## Ba2Au4ZnGe3 (space group P-4m2), neutral Zn-on-Au antisite (site 2 of 3), 30-atom cell, chemical potentials of the pure elements
HSE06 results
remark: doubtful: it includes the strain energy of another functional's geometry
defect formation enthalpy ΔH_f: 0.09 eV